Calculated properties

[DD-PBE0] peroxide center from intrinsic hole trapping (q = +2) in amorphous indium-gallium-zinc oxide with a metal atom ratio of 2:1:3, on atoms within a few Å of an O site at the top of the valence band, originally bonded to Zn at 1.93 Å, In at 2.04 Å, In at 2.07 Å (remark: a learned potential made the glass; not checked against measurements, and a related check on crystals missed; one site in one model): trap depth Ec − Et (0/2+) = 1.82 eV, trap level Et − Ev (0/2+) = 1.22 eV
[PBEsol on HSE06 geometries] monoclinic zirconium(IV) oxide in P2₁/c, monoclinic, oxygen divacancy (V_{O}–V_{O}), charge -1, spin 1/2, on the O site with 4 Zr at a mean 2.21 Å and the O site with 4 Zr at a mean 2.21 Å, about Ci symmetry, nucleus: Zr with 7 O at 2.03 to 2.29 Å, 3.93 Å from the atom with the most spin, mean of 2 alike (remark: hardly checked against measurements for such a metal; the orbital term is left out, and may be large; the isotropic part lacks core polarization): Zr-91 spin-dipolar hyperfine constant A_dip (A∥ = A_iso + 2A_dip) = -0.22 MHz
[LAK on r²SCAN geometries] amorphous InGaZnO_x (In/Ga/Zn molar ratio 3/1/1), O atom (bonded to 3 In and 1 Zn at 1.98 to 2.27 Å), defect-free, quenched sample 4 (remark: such values missed their lab check; a learned potential made the glass): ¹⁷O C_Q = 1.69 MHz
[r2SCAN meta-GGA] InGaZnO₄ quenched into the amorphous state at 270 K ps⁻¹, Zn atom (bonded to 5 O at 1.97 to 2.26 Å), defect-free, quenched sample 8 (remark: such values missed their lab check; a learned potential made the glass): ⁶⁷Zn quadrupolar coupling constant C_Q = 19.9 MHz, asymmetry parameter of the nuclear quadrupole interaction = 0.43